Computed values

According to rigid-ion Morse (force field), MgZn$_{3}$O$_{4}$ in R3m (+1% uniaxial strain along [1-100]) has a strain energy per atom of 0.360 meV per atom and a uniaxial tensile stress (negative in compression) of 1.004 GPa.
According to GFN1-xTB (tight binding), Ga3PAs2 in P3m1 (+1.5% biaxial strain in the (0001) plane, other dimensions held) has a frequency of the lowest Γ-point optical mode (negative values denote imaginary frequencies) of 47.64 cm⁻¹.